B₂N₂Nb₅ (111) surface (space group Cmmm) by r²SCAN => surface energy 2.17 J/m2
Ga₃Mn₅ (space group P4/mmm) by r²SCAN => formation energy -0.19 eV per atom
Li₄Mo₅N₁₂TaV₂ (space group P321) by GGA-PBEsol => cell volume per atom 9.2 Å3/atom
MoNb₁₁Sb₄ (space group P4̄m2) by r²SCAN => calculated energy band gap 0.00 eV
HfInS₅Sb (space group Pnma) by r²SCAN => formation energy -0.98 eV per atom
Fe₃H₉O₁₅S₂ (space group P1) by r2SCAN+U => calculated Eg (direct) 2.67 eV
Nb3Fe10Ga7 (space group Immm), (010) surface by r²SCAN => surface energy 1.58 J/m2
ordered In₀.₂₅Al₀.₇₅N (space group P6₃mc) by r²SCAN => cell volume per atom 11.6 Å3/atom
AlAs₃V₂ (space group C2) by r2SCAN+rVV10 => formation energy -0.59 eV per atom
BeTiSe3 (space group Cmcm) by r2SCAN+rVV10 => crystal density 4.48 g cm⁻³, atomisation energy per atom 4.43 eV per atom
Ba₂GeO₃ (space group Pnma) by r²SCAN => cell volume per atom 18.4 Å3/atom
BGa₂Mo (space group P3̄m1) by r²SCAN => magnetic moment per atom 0.00 μB per atom
Cu₅InSe₄ (space group P3m1) by r2SCAN+rVV10 => crystal density 6.34 g cm⁻³, decomposition energy ΔEd (compound minus competing phases) 59 meV atom⁻¹, atomisation energy per atom 3.66 eV per atom, density of states at the Fermi level 0.09 per eV per atom
CaCr₆Sn (space group Pmma) by r²SCAN => cell volume per atom 17.0 Å3/atom
Mo₂O₆Ta (space group Pna2₁) by r2SCAN+U => magnetic moment per atom 0.00 μB per atom
CGa₈ (space group C2/m) by r²SCAN => calculated energy band gap 0.00 eV